Simulation summary

| formula | case | method | remark | reaction energy E<sub>rxn</sub>, non-interacting separate adsorbates [eV] |
|---|---|---|---|---|
| the reaction Ni(dmap)2* → Ni(CH3N(CH3)CH2C(CH3)O)(dmap)* + H* on Ni/Si-terminated NiSi(010) (axes b < a < c) | dmap: 1-dimethylamino-2-propoxide | r²SCAN+rVV10//rev-vdW-DF2 | this method puts whole depositions too far uphill | -0.38 |
| *CH<sub>3</sub>CH<sub>2</sub>CH<sub>2</sub>C → *CH<sub>3</sub>CH<sub>2</sub>CHC + *H on Ni<sub>2</sub>Al<sub>3</sub>(10-11) (Al-terminated) | - | r²SCAN+rVV10//rev-vdW-DF2 | not checked against measurements | 0.31 |
| the reaction H2O* → OH* + H* on Mo(321) precovered with 1.2 PhEt per nm² | 1.67 nm² cell, PhEt: ethylbenzene | RPBE//rev-vdW-DF2 | not checked against measurements | -1.68 |
| dissociation of adsorbed TiCl<sub>3</sub> into adsorbed TiCl<sub>2</sub> and Cl on the Si/Ti-terminated Ti<sub>5</sub>Si<sub>3</sub>(0001) surface | - | r²SCAN+rVV10//rev-vdW-DF2 | this method puts whole depositions too far uphill; run without spin, with rev-vdW-DF2's change with spin added; the program warned about an electronic state | -0.56 |